Q: What does AM05+U give for Li8SbAsV2O12 (C2) (remark: not the ground state; doubtful: it includes the strain energy of another functional's geometry)?
A: The mixing enthalpy with respect to C2 Li4SbVO6 and C2 Li4AsVO6 is -59.36 meV/atom.